First-principles data

According to r²SCAN+rVV10, tetragonal BaAg2U2S7 in I4/mmm has a mean Bader charge (Ag) of 0.49 e, a mean Bader charge (Ba) of 1.58 e, a mean Bader charge (U) of 2.15 e and a mean Bader charge (S) of -0.98 e.

At the r²SCAN+rVV10 level, orthorhombic tellurium(VI) fluoride shows a mean Bader charge (Te) of 3.87 e and a mean Bader charge (F) of -0.65 e.

According to r²SCAN, tetragonal FeRhAu2 in P4mm has a mean Bader charge (Fe) of 0.77 e, a mean Bader charge (Rh) of -0.31 e and a mean Bader charge (Au) of -0.23 e.

According to r²SCAN+rVV10, C17H11N5O2 in P-1 has a mean Bader charge (C) of 0.16 e, a mean Bader charge (H) of 0.10 e, a mean Bader charge (O) of -0.51 e and a mean Bader charge (N) of -0.55 e.

According to r²SCAN, monoclinic LaTiOSe2 in C2/m has a mean Bader charge (La) of 2.00 e, a mean Bader charge (Ti) of 1.69 e, a mean Bader charge (O) of -1.35 e and a mean Bader charge (Se) of -1.17 e.

At the r²SCAN level, orthorhombic Sc3CuSe in Cmcm shows a mean Bader charge (Sc) of 1.36 e, a mean Bader charge (Cu) of -2.36 e and a mean Bader charge (Se) of -1.73 e.

At the r²SCAN level, rhombohedral Ti2PTe in R3m shows a mean Bader charge (Ti) of 1.41 e, a mean Bader charge (P) of -1.78 e and a mean Bader charge (Te) of -1.03 e.

At the r²SCAN level, rhombohedral CaY2Zn9 in R-3m shows a mean Bader charge (Ca) of 1.36 e, a mean Bader charge (Y) of 1.51 e and a mean Bader charge (Zn) of -0.49 e.

According to r²SCAN+rVV10, orthorhombic SrLaAgTeSe2 in Cmcm has a mean Bader charge (Ag) of 0.02 e, a mean Bader charge (Sr) of 1.53 e, a mean Bader charge (La) of 1.80 e, a mean Bader charge (Te) of -1.00 e and a mean Bader charge (Se) of -1.18 e.

At the r²SCAN level, monoclinic Ca3RuC4 in C2/m shows a mean Bader charge (Ca) of 1.43 e, a mean Bader charge (Ru) of -0.65 e and a mean Bader charge (C) of -0.91 e.

At the r²SCAN level, monoclinic Ga4O3(BO3)2 in C2/m shows a mean Bader charge (Ga) of 2.02 e, a mean Bader charge (B) of 2.42 e and a mean Bader charge (O) of -1.44 e.

According to r²SCAN, monoclinic Ta3Mo7 in C2/m has a mean Bader charge (Ta) of 0.60 e and a mean Bader charge (Mo) of -0.26 e.